Computed values

* MgAl2Te4 (space group Fd-3m): HSE06 hybrid DFT least vertical distance from the electrons' band to the next, near its edge, in HSE06, up to 5 eV 0.13 eV
* CdHgS2 (space group Pna21, #33), carriers: electrons: HSE06 hybrid DFT least vertical distance from the electrons' band to the next, near its edge, in HSE06, up to 5 eV 1.56 eV